First-principles data

r2SCAN+rVV10 gives the band of the O-H stretch of OH bonded to Mg and Si (one mode per cell) at the reacting site after the step O-SiMe3* + MgCp2 → O-Mg(C5H5)* + Si(C5H5)Me3 (earlier: SiMe3(NMe2) binds at O-H and loses NMe2 as HNMe2) on (101) surface of α-cristobalite SiO$_2$ with 4.9 Q³ silanols/nm² (lateral cell size 1.6 nm²) (remark: not checked against measurements; the product may have lower forms) an IR band intensity per simulation cell (electric field along the surface normal) of 33 km/mol.